Simulation summary

formula, case, method, remark, "min. d(I–Al), adsorbate I to surface Al [Å]", "largest I-Si bond length change, adsorbed minus free molecule [Å]", "largest Si-H bond length change, adsorbed minus free molecule [Å]"
SiH2I2 adsorbed on amorphous Al2O3 with 7.2 F per nm², "coverage 0.90 per nm², intact", r2SCAN+rVV10, "one small patch, and a learned potential made the glass; the surface is metastable, as it has a lower form", 2.96, 0.060, -0.006